Calculated properties

## HgZn₂Cd₂STe₄ in P1, no. 1, ordering with P1 symmetry, 56% of pairs unlike
WC results
remark: doubtful: it includes the strain energy of another functional's geometry
energy relative to the C2 ordering: 3.481 meV per atom